[r2SCAN+rVV10] Hg₃CdTe₄ (P-43m, No. 215): 5p orbital population per Te atom (occupied states) = 4.9, occupied Te 5p band centre relative to E_F = -2.35 eV
[r2SCAN] La₃Pt₈Sn (R3m, No. 160): 5d orbital population per La atom (occupied states) = 2.2, occupied La 5d band centre relative to E_F = -3.42 eV, 4f orbital population per La atom (occupied states) = 0.2, occupied La 4f band centre relative to E_F = -2.47 eV, 5d orbital population per Pt atom (occupied states) = 8.9, occupied Pt 5d band centre relative to E_F = -3.43 eV
[r2SCAN] PtAg₃ (P-6m2, No. 187): 5d orbital population per Pt atom (occupied states) = 9.1, occupied Pt 5d band centre relative to E_F = -2.73 eV, 4d orbital population per Ag atom (occupied states) = 9.9, occupied Ag 4d band centre relative to E_F = -4.79 eV
[r2SCAN] La₂RhCuGe₂ (P-6m2, No. 187): 3d orbital population per Cu atom (occupied states) = 9.7, occupied Cu 3d band centre relative to E_F = -3.03 eV, 4s orbital population per Ge atom (occupied states) = 1.4, occupied Ge 4s band centre relative to E_F = -8.49 eV, 4p orbital population per Ge atom (occupied states) = 3.1, occupied Ge 4p band centre relative to E_F = -2.25 eV